Simulation summary

When a Ga atom (bonded to 5 O; 3.21 Å from the defect) at an O vacancy (charge 0; the missing O was bonded to 3 Ga; nearest metals Ga at 1.4 Å, Ga at 1.5 Å, Ga at 2.1 Å, Ga at 3.2 Å and Ga at 3.3 Å) in amorphous GaZnO_x (Ga/Zn = 5/1) is calculated with r2SCAN (remark: such values missed their lab check; a learned potential made the glass), the ⁷¹Ga quadrupole coupling C_Q (eQV_zz/h) is 21.7 MHz and the quadrupole asymmetry parameter η is 0.81. We ran ωB97M-V/SMD//B3LYP-D4 on the cleavage of the Si–O bond by aqueous OH⁻ in the Si(OSiH3)F2-OSiH3 cluster model of SiO2 (with 3 extra explicit water molecules and 1 M etchant, via an associative route) (remark: this method missed its lab check) and found that its ΔGRC relative to isolated reactants (T = 25 °C) is 31.3 kJ/mol, its ΔG‡(TS1) vs. separated reactants (Si–O formation + H transfer, 25 °C) is 35.4 kJ/mol, its ΔG of the adduct intermediate with respect to the separate reactants at 25 °C is -57.7 kJ/mol, its Gibbs free energy change ΔG on going from the separated reactants to the second TS (Si–O scission) at 25 °C is 7.9 kJ/mol and its ΔG of the product complex vs. separated reactants (25 °C) is -45.3 kJ/mol. We ran a collision-limit estimate on ωB97M(2)//PBE0-D3(BJ) on the gas-phase reaction AlF3(NH2Me) → AlF3 + MeNH2 (remark: not checked against measurements) and found that its maximum possible log10 k∞ at 200 °C, k∞ in s⁻¹ is -2.0, its maximum possible log10 k∞ at 300 °C, k∞ in s⁻¹ is 1.4 and its maximum possible log10 k∞ at 400 °C, k∞ in s⁻¹ is 3.9. When Zn_Mo in MoSi2(112) (tetragonal, Si-terminated, site depth 1.1 Å) (Zn displaced from the lattice site after relaxation) is calculated with rev-vdW-DF2 (remark: metastable, as a structure with a displaced host atom lies lower), the height h of Zn above the top atoms of the bare surface is 0.44 Å, the Zn offset from the lattice site is 1.61 Å, the distance between Zn and the closest Si atom is 2.44 Å, the QTAIM charge of Zn is 0.21 e and the Δr_max (host atoms) is 0.84 Å. We ran rev-vdW-DF2//r2SCAN+rVV10 on the reaction O-H* + Mo(NtBu)2(NMe2)2 → O-Mo(NtBu)2(NMe2)* + HNMe2 (Mo(NtBu)2(NMe2)2 = bis(tert-butylimido)bis(dimethylamido)molybdenum) at a full inhibitor layer of (dimethylamino)trimethylsilane (bound by SiMe3(NMe2) + H* → SiC3H9* + C2H7N; 2.8 per nm²), less one molecule per cell, on amorphous SiO2 surface with an OH density of 4.1 nm⁻² (1.45 nm² periodic slab model) (remark: not checked against measurements; one patch of a glass that a learned potential made; the slab has a lower form) and found that its ΔE‡ relative to the separated reactants is -0.46 eV, its activation energy from the adsorbed state is 0.19 eV, its ΔEr for forming the adsorbed products from the non-interacting reactants is -1.04 eV and its ΔE, separated reactants → separated products is -0.55 eV. We ran scalar-relativistic CCSD(T) on a free pair of neutral copper and niobium atoms (lowest state found, E(AB) − E(A) − E(B)) (remark: not checked against measurements; less sure, as one determinant describes the pair poorly) and found that its interatomic potential at 1 Å is 115.6 eV, its interatomic potential at 1.1 Å is 71.92 eV, its interatomic potential at 1.2 Å is 44.78 eV, its interatomic potential at 1.3 Å is 27.78 eV and its interatomic potential at 1.4 Å is 17.12 eV. We ran ωB97X-D3(BJ) on gaseous ZnCl2(PMe3)⁻ (doublet, anion of: dichloro(trimethylphosphine)zinc) and found that its Hirshfeld partial charge on zinc is -0.01 e, its Hirshfeld net atomic charge on each chlorine is -0.50 e, its Hirshfeld charge on the trimethylphosphine ligand is 0.01 e, its Hirshfeld spin population on the Zn atom is 0.76, its Hirshfeld ρs per Cl atom is 0.06 and its Hirshfeld spin population on the PMe3 ligand is 0.11. When an O atom (bonded to C and Si, and to Ga of the surface) of intact adsorbed Si(OEt)4 on OH-terminated amorphous InGaZnO4 (6.9 OH nm⁻²) (adsorbed at a surface density of 0.86 × 10¹⁴ per cm²) is calculated with PBEsol ΔSCF on r2SCAN+rVV10 geometries (remark: not checked against measurements; one small patch, and a learned potential made the glass; the surface is metastable, as it has a lower form; partly dissociated, with a bond stretched by over 18%; a bond of the surface opens), the O 1s binding energy shift vs. O bound to C and Si in gaseous Si(OEt)4 is -1.05 eV. When the bond scission of adsorbed CCHCHCHC that gives CCHCCHC* and H* on cobalt (0001) is calculated with r2SCAN+rVV10//rev-vdW-DF2 (remark: the same calculation in rev-vdW-DF2 missed its lab check; its magnetic state may differ from rev-vdW-DF2's), the ETS − EIS, with the adsorbed reactant as initial state is 1.30 eV. When Si-Si scission by H2O(l) (Si model cluster: Si(OH)3-SiH2OH) (+3 explicit H2O, pure H2O, associative) is calculated with ωB97M-V/C-PCM//B3LYP-D4 (remark: this method missed its lab check; the change with temperature is unreliable), the per-bond log10 TST rate (rate in s⁻¹) in water alone at T = 80 °C is -5.0 and the per-bond log10 TST rate (rate in s⁻¹) in water alone at T = 160 °C is -3.6. When the gas-phase reaction WCl4 + NH3 → WCl3(NH2) + HCl is calculated with r2SCAN-D4//PBE0-D3(BJ) (remark: not checked against measurements; the saddle lies below the separated products; the barrier from the reactants' complex may be much higher), the apparent enthalpy barrier of the single step at 298 K, relative to infinitely separated reactants is 45.1 kJ/mol. We ran r2SCAN+rVV10 with PBEsol's Born charges and ε∞ on perovskite CaTiO3 with 2 Al for Ti and 1 O vacancy in 8 formula units (lowest arrangement found, stress-free, space group P1, pseudocubic axes a ≤ b ≤ c, single domain at 0 K and fixed strain) (remark: this method missed its lab check; a very soft mode makes the permittivity uncertain along one axis; the cell is polar, so this may be a frozen ferroelectric's response; r2SCAN+rVV10 overestimates undoped CaTiO3's permittivity) and found that its mean static relative permittivity is 141, its static κ along the a axis is 64.1, its static κ along the b axis is 73.5 and its static dielectric constant along c is 284. We ran RPBE//rev-vdW-DF2 on the bond scission of adsorbed CH4 that gives CH3* and H* on ruthenium (0001) (remark: the reactant is unbound in this method, so this means little) and found that its ETS − EIS, with the adsorbed reactant as initial state is 0.97 eV. We ran r2SCAN+rVV10 on zinc blende Al0.67Sc0.33N with Ca on 4.17% of the cation sites and Si on 4.17% of the cation sites (stress-free, one quasi-random Al28Sc16Si2Ca2N48 cell) and found that its volume per cation site is 23.62 Å3. We ran DD-r2SCAN on a pair made of a C-on-O substitution and an interstitial H atom in monoclinic hafnium oxide (space group P21/c) (3-coordinate O site, mean O–Hf bond length 2.08 Å, spin-only moments 1 μB (charge +2) and 0 μB (charge +1)) (remark: it has rearranged away from the named sites; one charge is never the lowest (negative U); the host also self-traps holes; such barriers missed their lab check, and real ones can be far lower) and found that its height of the crossing point above the initial-state minimum in the configuration coordinate diagram, hole capture at q = +1 is 0.69 eV and its Marcus barrier for hole capture in charge state +1 is 0.67 eV. When polar orthorhombic (Pca21) Hf0.5Zr0.5O2 with uncompensated vacancies on 3.12% of the O sites ((111) film at 0% biaxial strain, one quasi-random Hf16Zr16O62 cell, single domain, axis 1 the long one and 3 along the polarization as counted from fluorite) is calculated with r2SCAN+rVV10 (remark: not checked against measurements), the substrate-clamped piezoelectric constant d33,f in the out-of-plane direction is -2.65 pm/V. We ran rev-vdW-DF2 on MoF6 adsorbed on Mo(110) with a precoverage of 10.7 NH nm⁻² (periodic surface cell of 1.12 square nanometres) (remark: this method missed its lab check on clean surfaces) and found that its adsorption energy (negative values indicate binding) is -2.47 eV and its adsorption energy penalty vs. the clean surface (positive = weaker binding) is 0.12 eV. We ran r2SCAN+rVV10 on one H2 molecule in sp²-bonded a-BN (transition state at the bottleneck of one cell, ring of 8 B and 8 N atoms, centered 2.03 Å from the nearest atom of the unperturbed glass, shortest H–B distance 2.16 Å) (remark: the glass is a bond-switching model; for the intact gas, which may also react with the glass) and found that its q_Bader(molecule) is 0.00 e, its length of the intramolecular bond (r_intra) is 0.742 Å, its largest shift in position of a host atom is 0.23 Å and its glass strain energy is 0.14 eV. We ran CCSD(T)//ωB97X-D3(BJ) on the gas-phase ion-pair formation e⁻ + RhMe(CO)2 → Rh(CO)2⁺ + CH3⁻ + e⁻ (remark: not checked against measurements; a ground state's spin is unsure) and found that its thermodynamic threshold (T = 0 K) is 10.09 eV. When the reaction B2H6(g) → BH3* + BH3* (dissociative adsorption; the two halves go to opposite ends of two neighbouring dimers) at whichever two nearby dimer atoms give the lowest path (bare Si and bare Si) on clean Si(001) 2×1 (2.36 nm² simulation cell) is calculated with RPBE//r2SCAN+rVV10 (remark: not checked against measurements), the energy of adsorption before reaction, with negative values for bound states is 0.14 eV, the reaction energy with the separated reactants as the zero of energy, to the product is -0.55 eV and the E_rxn at the most stable site found (product vs. separated reactants) is -0.76 eV. When the gas-phase dissociative ionization e⁻ + Co(CO)2(NO)(OH2) → Co(CO)2(OH2) + NO⁺ + 2 e⁻ is calculated with B2GP-PLYP-D3(BJ)//ωB97X-D3(BJ) (remark: not checked against measurements; spin-contaminated), the thermodynamic threshold (T = 0 K) is 11.39 eV. When one V atom on unsupported monolayer h-BN with a di-vacancy defect (initial adsorption site, periodic layer of 70 atoms per supercell) is calculated with r2SCAN+rVV10, the highest occupied eigenvalue aligned to the electrostatic vacuum potential on the atom's side is -4.02 eV and the lowest unoccupied eigenvalue aligned to the electrostatic vacuum potential on the atom's side is -2.58 eV. When a free-standing (011) slab of polar orthorhombic (Pca21) ZrO2 with 8 cation layers (c as the polar axis, O exchanged for F on the negative surface and F⁻ adsorbed on the positive surface, 3 of each per 1×2 cell of area 76 Å²) is calculated with r2SCAN+rVV10 (remark: not checked against measurements; it may have no barrier to the lower form; only metastable), the Δd_7,8/d_bulk (cation layers counted from the positive-polarization face) is -5.9 %. When Hf5CuSb3 (space group P63/mcm) (r2SCAN structure) is calculated with PBEsol, the areal ballistic conductance for transport normal to the (0001) plane is 0.482 ×10¹⁵ S/m², the areal ballistic conductance for transport normal to the (10-10) plane is 0.229 ×10¹⁵ S/m², the areal ballistic conductance for transport normal to the (11-20) plane is 0.235 ×10¹⁵ S/m² and the areal ballistic conductance for transport normal to the (10-11) plane is 0.413 ×10¹⁵ S/m².